At the GGA-PBEsol level, tetragonal PtNi4Ti5 [P4/mmm, No. 123] shows a formation enthalpy of -0.47 eV atom⁻¹.